formation of the MgBr⁺/NH2⁻ ion pair in electron collisions with free MgBr(NH2) molecules / PBE0-D3(BJ)//ωB97X-D3(BJ) (remark: not checked against measurements) / Eth (thermochemical, 0 K) 10.49 eV
gaseous Mo(NtBu)(NH2)⁻, triplet, anion of: amido(tert-butylimido)molybdenum / ωB97X-D3(BJ) / minimum Mo–N distance between central atom and ligand 1.747 Å / largest Mo–N separation between centre and ligand 2.025 Å / angle between two Mo–N bonds 152 °
pristine W(110), reaction MoCl5 → MoCl4* + Cl* at a full inhibitor layer of 1-hexyne (bound by BuCCH → C6H9* + ½ H2; 5.4 per nm²), in-plane cell area 1.48 nm² / r2SCAN+rVV10 (remark: an unconfirmed saddle) / transition-state Bader charge of the reacting Mo atom 1.54 e / transition-state Bader charge of the reacting Cl atom -0.55 e
isolated neutral Na–Ca atom pair, lowest electronic state found, head-on collision, vs. center-of-mass energy / scalar-relativistic r2SCAN (remark: not checked against measurements) / r_min at 1000 eV 0.4061 Å / r_min at 3000 eV 0.2467 Å
HfO2, tetragonal, S.G. P42/nmc, 6.25% of cation sites occupied by Si, polar-phase (111) in-plane lattice, ε∥ = +1%, this phase in its lowest-energy epitaxial orientation, single quasirandom Hf30Si2O64 supercell / LDA (remark: the same calculation in r2SCAN+rVV10 missed its lab check; the tetragonal cell is distorted, and is tetragonal only on average) / average low-frequency dielectric constant at constant strain 31.6 / out-of-plane static permittivity at fixed strain, fourfold axis about 55° from the film normal 36.6 / smallest principal static relative permittivity, strain-clamped 21.1 / ε2^S (static, ε1^S ≤ ε2^S ≤ ε3^S, principal values) 32.2 / highest principal static relative permittivity at constant strain 41.4
e + CF3CH=CHCF3 → CF3CHCCF3 + H+ + 2e (dissociative ionization, gas phase), parent molecule: (E)-1,1,1,4,4,4-hexafluoro-2-butene / PBE0-D3(BJ)//ωB97X-D3(BJ) / Eth (thermochemical, 0 K) 18.38 eV
coincidence interface of Si-terminated CoSi2(111) with two sheets of graphene, lattice-matched at 3:7 surface cells with a 10.9° twist, mismatch strain of 0.1% and 0.1% taken up by graphene / r2SCAN+rVV10 (remark: the same calculation in r2SCAN missed its lab check; an idealized interface) / interfacial adhesion energy 0.40 J/m^2
conversion of adsorbed Ru(acac)3 and adsorbed atomic oxygen into adsorbed Ru(CH3C(O)CHC(CH2)O)(acac)2 and adsorbed OH on Ru(0001), acac: acetylacetonate / harmonic transition-state theory on r2SCAN+rVV10//rev-vdW-DF2 (remark: the same calculation in rev-vdW-DF2 missed its lab check on barriers; an adsorbed state has a lower form, perhaps behind a barrier; the barrier may be too low, as DFT didn't follow the whole path) / log₁₀(k1/s⁻¹), forward step, per site with θ = 1 for each adsorbed reactant, T = 200 °C 1.0 / log₁₀(k1/s⁻¹), forward step, per site with θ = 1 for each adsorbed reactant, T = 300 °C 3.0 / log₁₀(k1/s⁻¹), forward step, per site with θ = 1 for each adsorbed reactant, T = 400 °C 4.5
polar Pca2₁ phase of ZrO2 with 6.25 cat.% Al and compensating vacancies on 1.56% of O sites, (111) epitaxial film, 0% biaxial strain, alloy modeled by one Zr30Al2O63 SQS / r²SCAN (remark: not checked against measurements) / calculated band gap (counting any defect levels) 4.1 eV
amorphous multicomponent oxide with In, Ga and Zn cations in a mole ratio of 1:1:2, O atom (bonded to 1 In, 1 Ga and 2 Zn; to 2 In and 2 Zn without the defect; 3.72 Å from the defect) at an O vacancy (charge +2; the missing O was bonded to 2 In and 2 Zn; nearest metals In at 2.0 Å, Zn at 2.4 Å, In at 2.5 Å, Zn at 3.2 Å and Zn at 3.3 Å) / r²SCAN (remark: not checked against measurements; a learned potential made the glass; includes a lasting rearrangement of the glass; without the cell's charged background, about 0.2 eV higher per unit of positive charge; with the core hole its sign may differ) / initial-state O 1s core-level binding energy shift relative to the O average in the defect-free film -0.24 eV / initial-state oxygen 1s core-electron binding energy minus that of the same atom without the defect -0.28 eV
4H-SiC, zinc in an interstitial position (Zn_{i}) / DD-RSH-CAM (remark: a lower state may be missing; this method missed its lab check) / trap level Et − Ev (+2/0) 2.70 eV / trap depth Ec − Et (+2/0) 0.64 eV
gas-phase dissociative ionization e⁻ + Si(OMe)3(OEt) → Si(OMe)3 + OEt⁺ (rearranged) + 2 e⁻ / r2SCAN-D4//ωB97X-D3(BJ) (remark: not checked against measurements) / Eth (thermochemical, 0 K) 11.38 eV
gas-phase dissociative electron attachment e⁻ + Hmmp → CH3OCHC(CH3)2OH + H⁻, parent molecule: 1-methoxy-2-methyl-2-propanol / r2SCAN-D4//ωB97X-D3(BJ) (remark: not checked against measurements) / Eth (thermochemical, 0 K) 3.17 eV
In2O3 (Ia-3) with Zr on 6.25% of the In sites (1.9×10²¹ cm⁻³), periodic array of neutral dopants, site beside 6 O, at the undoped r2SCAN lattice, a competing form, moved to the site beside 6 O, site symmetry -3 / r²SCAN (remark: not checked against measurements) / energy relative to the preferred form with site symmetry 2 0.22 eV / mean bond distance between the zirconium atom and its first neighbours 2.115 Å / shift of Zr away from its nominal lattice site 0.00 Å
amorphous GaZnO_x (Ga/Zn = 2/1), Ga atom (bonded to 4 O; to 5 O without the defect; 2.32 Å from the defect) at an O vacancy holding one H (charge +1; as H on metal; the missing O was bonded to 3 Ga; nearest metals Ga at 1.8 Å, Ga at 2.0 Å, Ga at 2.3 Å, Zn at 3.2 Å and Ga at 3.3 Å) / HSE06 on r2SCAN geometries (remark: such values missed their lab check; a learned potential made the glass) / ⁷¹Ga QCC (C_Q) -13.5 MHz
bimolecular gas-phase insertion step SiF2 + SnCl4 → Sn(SiClF2)Cl3 / ωB97X-D3(BJ) / internuclear distance R(Sn-Cl) of the ruptured bond in the reaction product 3.72 Å / Mayer bond order of the broken Sn-Cl bond in the product 0.04 / newly formed Sn–Si bond distance in the product 2.53 Å / Mayer bond order of the new Sn-Si bond in the product 0.85 / newly formed Si–Cl bond distance in the product 2.01 Å / Mayer bond order of the new Si-Cl bond in the product 1.27
the gas-phase silylation Ru(acac)2(CO)2 + Si2H6 → Ru(SiH3)(acac)(CO)2 + SiH3OC(CH3)(CHC(CH3)(O)), acac: acetylacetonate / ωB97M-V//ωB97X-D3(BJ) (remark: not checked against measurements) / enthalpy change from reactants to products at 298 K -28.5 kJ mol⁻¹ / ΔG of reaction at 100 °C and 1 bar -42.1 kJ mol⁻¹ / ΔG of reaction at 200 °C and 1 bar -45.7 kJ mol⁻¹ / ΔG of reaction at 300 °C and 1 bar -49.3 kJ mol⁻¹ / ΔG of reaction at 400 °C and 1 bar -52.8 kJ mol⁻¹
[In(C5H10NO2S)(H2O)4]²⁺ dissolved in water, pentagonal bipyramidal, singlet, ligand bound by 1 amine N, 1 carboxyl O and 1 thioether S; ligand, in any protonation state: L-methioninate / ωB97M-V/SMD//B3LYP-D4 with no outer waters / q_IAO(In) 1.47 e / intrinsic atomic orbital charge on the L-methioninate ligand -0.13 e / average IAO charge per water ligand 0.17 e / IAO partial charge of the most positively charged hydrogen atom 0.444 e
monoclinic (P21/c) HfO2 with Sm on 18.8% of the cation sites and compensating vacancies on 4.69% of the O sites, stress-free, one quasi-random Hf26Sm6O61 cell / r2SCAN+rVV10 (remark: not checked against measurements) / one third of the trace of the optical dielectric tensor 4.45
amorphous multicomponent oxide with In, Ga and Zn cations in a mole ratio of 3:1:2, O atom (bonded to 2 In and 2 Zn at 1.98 to 2.21 Å) (the higher in coupling of 2 such), no defects, quench #2 / HSE06 on r2SCAN geometries (remark: such values missed their lab check; a learned potential made the glass; the sign means little, as η is near 1) / electric quadrupole coupling constant C_Q of the O-17 nucleus 2.14 MHz
gas-phase dissociative ionization e⁻ + MoCl4(PMe3) → MoCl3(PMe3) + Cl⁺ + 2 e⁻ / r2SCAN-D4//ωB97X-D3(BJ) (remark: not checked against measurements; a ground state's spin is unsure) / Eth (thermochemical, 0 K) 16.55 eV
alpha-Ga2O3 [R-3c], sodium atom occupying a gallium lattice site (NaGa), q = -2, defect density 1×10²⁰ cm⁻³, without phonon-carrier scattering, orientational average / r2SCAN + T-matrix and Boltzmann transport (remark: this method missed its lab check on dopants that give free carriers; the defect's scattering is probably a little low) / κL reduction at 300 K 7.1 % / excess thermal resistivity at 300 K 4.7 m K/kW
amorphous InZnO_x (In/Zn = 1/1), Zn atom (bonded to 4 O at 1.93 to 2.06 Å), no defects, quench #2 / r2SCAN with semicore states (remark: such values missed their lab check; a learned potential made the glass) / nuclear quadrupole coupling constant C_Q of ⁶⁷Zn 17.0 MHz
gaseous [AlMe2(OiPr)]2, name: isopropoxodimethylaluminium dimer / ωB97M-V//ωB97X-D3(BJ) / ΔE for cation relaxation from the neutral equilibrium structure -0.78 eV
a free-standing (100) film of 6 cation layers cut from polar orthorhombic (Pca21) HfO2, polar axis c, 1×2 cell, bare, doped with 2 Gd for Hf and 1 O vacancy per 51 Å² cell, dopants in the second cation layer / r2SCAN on r2SCAN+rVV10 geometries (remark: the same calculation in r2SCAN+rVV10 missed its lab check; the doped film is only metastable with the dopants in the middle) / ΔE_seg with respect to the film centre (negative favours segregation) -0.189 eV per Gd
α-AlF3(01-12) decorated with a single added AlF3 unit, ligand transfer F* + SiCl4 → Cl* + SiFCl3, which hands Cl to the added Al atom (originally bonded to 5 F; already with 2 Cl in place of as many F), 1.92 nm² slab cell / ωB97M-V//r2SCAN+rVV10 (remark: not checked against measurements; a state may be metastable) / ΔE (separated reactants → separated products, most stable surface structure found) -0.13 eV
the gas-phase reaction SnMe3(acac) → SnMe2(acac) + Me, acac: acetylacetonato / PBE0-D3(BJ) / bond dissociation enthalpy, ΔH_298 268.9 kJ mol⁻¹ / entropy of reaction at 298 K and 1 bar 160 J/(mol K)
the gas-phase dissociative ionization e⁻ + MnH2 → MnH⁺ + H + 2 e⁻ / PBE0-D3(BJ)//ωB97X-D3(BJ) (remark: not checked against measurements) / Eth (thermochemical, 0 K) 9.90 eV
gas-phase dissociative electron attachment e⁻ + SiF2(SMe) → SiF(SMe)⁻ + F / r2SCAN-D4//ωB97X-D3(BJ) (remark: not checked against measurements) / Eth (thermochemical, 0 K) 4.15 eV
alpha-quartz SiO2, potassium in an interstitial position (K_{i}), in the lowest-energy configuration along its migration path / GGA-PBEsol (remark: depends on the cell's size; not checked against measurements) / lowest principal elastic dipole moment at charge +1 and EF = Ev (positive sign: defect expands the lattice) 3.2 eV / median eigenvalue of Pij for q = +1 and EF = Ev (positive = lattice expansion) 5.3 eV / largest principal value of the elastic dipole tensor in charge state +1 with the Fermi level at the VBM (positive for lattice expansion) 10.2 eV
an extra Ru atom in phosphosilicate glass with one P to eight Si, charge +1, mean over cells / r2SCAN+rVV10 on r2SCAN geometries (remark: not checked against measurements; the glass is a bond-switching model) / migration energy barrier to a distance of 10 Å, referenced to the lowest site 1.06 eV
Si-I, indium–vacancy pair (VSi–InSi), overall spin moment 0 μB when the defect charge is +1, 1 μB when it is 0 / HSE (remark: it has rearranged away from the named sites; such barriers missed their lab check, and real ones can be far lower) / classical hole capture barrier at charge 0 from the configuration coordinate diagram 0.77 eV / Marcus barrier height for hole trapping at the defect with charge 0 0.73 eV